Calculated properties

Crystal	Symmetry	System	Functional	Formation energy from the elements [eV/atom]
Mn₁₅Ni₁₆Ru	Fm3̄m	-	r2SCAN	-0.24
CaMgGeO4	Pnma	-	HSE06	-2.54
Rb₆Na₄Tl₁₂Pb	Im3̄	-	r2SCAN+rVV10	-0.20
orthorhombic LaScO₃	-	-	r2SCAN+rVV10	-3.91
Ni₆ZnGa₈	R3̄	-	r2SCAN	-0.40
Sc₅AsSe₄	I4/m	-	r2SCAN	-1.79
CeCuZnP₂	P3m1	-	r2SCAN	-0.89
CrSnSe₃	R3̄	-	r2SCAN+rVV10	-0.54
NiAl₁₅W₈O₄₈	C2	-	HSE06	-2.56
MgHf₃N₄	Pm3̄m	-	r2SCAN	-1.86
Sr₁₆Co₇MnTe₈O₄₈	P1̄	-	r2SCAN+U	-2.27
SrHf₄N₆	Cmcm	-	r2SCANh	-1.84
Ba₃CuGa₂	C2/c	-	r2SCAN	-0.32
Nd4Sb3	I-43d	-	r2SCAN+rVV10	-1.27
In₂TeSe₂	I4₁md	-	r2SCAN+rVV10	-0.58
Ba24CrHf5O36	P-1	-	r2SCAN	-3.05
TlTmTe₂	R3̄m	-	r2SCAN+rVV10	-1.20
CaTi₂Bi₂O	P4/mmm	-	r2SCAN	-1.30
La₆Pb₃N₂	I4/mmm	-	r2SCAN	-1.11
Mn₂Fe₃Al₄	P3̄1m	non-spin-polarized	r2SCAN	0.07
Rh3Tl2S2	R-3m	-	r2SCAN+rVV10	-0.41
Cu₂MgGeTe₄	I4̄2m	-	r2SCAN+rVV10	-0.31
Mg₁₅HgZn₁₆S₃₂	I4̄m2	-	r2SCANh	-1.29
MgNiIn₄	I4/mcm	-	r2SCAN	-0.12